Computed values

w-BN (P63mc) by MACE-MPA-0+D3(BJ) (machine-learned potential) → shear modulus (Hill average) 329.5 GPa, Young's modulus (Hill average) 788.1 GPa, elastic constant C11 914.8 GPa, elastic constant C12 215.7 GPa, elastic constant C13 144.1 GPa, elastic constant C33 1052 GPa; vs measured: BN (cubic, F-43m): shear modulus 405 GPa (polycrystal, 298 K); BN (phase not stated): Young's modulus 85.91 GPa (ceramic, 296 K, hot-pressed, parallel orientation)
NbMo5IrPt (Pmm2) by PET-OMat-S (machine-learned potential) → lowest optical phonon at the zone centre (negative if imaginary) 81.77 cm⁻¹
Ga4CdMgO8 (F-43m), (001) biaxial strain, ε∥ = +2%, ε⊥ = 0 by HSE06@PBE → calculated band gap 3.3 eV
Mn2SSe (P-6m2), at 15 GPa by PBEsol → change in volume -21.28 %